α-Ti [P63/mmc] was studied in LDA, where its density of states within about 0.2 eV of the Fermi level equals 1.134 states/eV per atom and its mean Fermi velocity equals 2.471 10⁵ m/s.

Within PBEsol, tetragonal AlCu$_{2}$Ta [P4/mmm] (remark: doubtful) is found to have a density of states within about 0.2 eV of the Fermi level of 0.480 states/eV per atom.

tetragonal BiTaMg [P4/nmm] (on the lattice of MgHfBi) was studied in HSE06, where its density of states within about 0.2 eV of the Fermi level equals 0.476 states/eV per atom.

Within WC, Zr$_{2}$GeC MAX phase [P6$_{3}$/mmc] (+0.75% biaxial strain in the (0001) plane) is found to have a density of states within about 0.2 eV of the Fermi level of 0.377 states/eV per atom.

Within r2SCAN, orthorhombic CdFe$_{5}$ [Cmmm] is found to have a density of states within about 0.2 eV of the Fermi level of 0.564 states/eV per atom, a spin polarisation near the Fermi level of -48.12 % and a largest spin moment on one atom of 2.844 μB.

Within vdW-DF3-opt2, monoclinic SnWTe$_{4}$ [Cm] is found to have a density of states within about 0.2 eV of the Fermi level of 0.527 states/eV per atom.

Within r2SCAN, rhombohedral AlRh$_{3}$Gd$_{2}$ [R$\bar{3}$m] (at 2.5 GPa) is found to have a density of states within about 0.2 eV of the Fermi level of 0.415 states/eV per atom, a spin polarisation near the Fermi level of 11.88 % and a largest spin moment on one atom of 7.122 μB.

tetragonal AuPt$_{4}$Hf$_{5}$ [P4/mmm] (on the lattice of Ti5Pt4Au) was studied in r2SCAN+rVV10, where its density of states within about 0.2 eV of the Fermi level equals 0.650 states/eV per atom.

SnB2MoO6 [R-3] was studied in PBEsol, where its density of states within about 0.2 eV of the Fermi level equals 0.427 states/eV per atom, its spin polarisation near the Fermi level equals 100 % and its largest spin moment on one atom equals 1.092 μB.

CaSr3Pd [I4mm] was studied in r2SCAN+SOC, where its density of states within about 0.2 eV of the Fermi level equals 0.730 states/eV per atom.

tetragonal Au$_{4}$Ti [I4/m] was studied in LAK, where its density of states within about 0.2 eV of the Fermi level equals 0.620 states/eV per atom.

orthorhombic Y$_{5}$P$_{4}$S [Immm] was studied in PBEsol+U, where its density of states within about 0.2 eV of the Fermi level equals 0.177 states/eV per atom.

trigonal Hf$_{3}$S$_{2}$Te$_{4}$ [P3m1] was studied in LAK, where its density of states within about 0.2 eV of the Fermi level equals 0.154 states/eV per atom.

Within rev-vdW-DF2, orthorhombic RhPt$_{3}$Nb$_{4}$ [Pmmm] is found to have a density of states within about 0.2 eV of the Fermi level of 0.631 states/eV per atom.

Within MS2, cubic SnAg$_{2}$Mn [Fm$\bar{3}$m] (on the lattice of MnPd2Sn) is found to have a density of states within about 0.2 eV of the Fermi level of 0.269 states/eV per atom, a mean Fermi velocity of 8.611 10⁵ m/s, a spin polarisation near the Fermi level of -25.94 % and a largest spin moment on one atom of 3.847 μB.

orthorhombic Sn$_{2}$NiY [Cmcm] (on the lattice of YNiGe2) was studied in r2SCAN, where its density of states within about 0.2 eV of the Fermi level equals 0.343 states/eV per atom.